| Crystal | Case | Functional | Ir Bader charge (ground state) [e] | Atoms-in-molecules (AIM) charge on Ir with the core vacancy present and its charge counted [e] |
|---|---|---|---|---|
| Ir(111) with a quarter monolayer of O adsorbed at fcc hollows in a (2×2) pattern | surface Ir atom (bonded to 9 Ir, and to S of the adsorbate; 1.2 Å below the adsorbate-free surface's top heavy atom) beside adsorbed atomic S, at a coverage of 0.98/nm² | r²SCAN on r²SCAN+rVV10 geometries | 0.02 | -0.14 |